Computed values

Compound  Case  Theory  Remark  ²H quadrupole coupling constant C_Q [MHz]  Quadrupolar asymmetry parameter η$_{Q}$
InGaZnO$_{4}$ (amorphous, low density, 4.75 g/cm³)  H atom (of a hydroxyl; nearest O at 0.983 and 1.90 Å; its O has Ga at 1.85 Å (which has 4 O), In at 2.22 Å (5 O)) at interstitial H (charge -1; as a hydroxyl; nearest metals Ga at 2.3 Å, In at 2.6 Å, Zn at 3.0 Å, Ga at 3.1 Å and In at 3.1 Å)  HSE06 on r²SCAN geometries  such values missed their lab check, which had only other elements; a learned potential made the glass; metals trap two of the electrons, and in HSE06 such forms are almost never as stable as charge +1  0.241  0.10